Computed values

## rhombohedral bismuth telluride [R-3m, No. 166], gallium atom occupying a bismuth lattice site
HSE06 results
Ga–Te nearest-neighbour bond length for charge 0: 2.69 Å
gallium displacement from the lattice site in the 0 charge state: 0.69 Å
Ga–Te nearest-neighbour bond length for charge -2: 3.02 Å
gallium displacement from the lattice site in the -2 charge state: 0.04 Å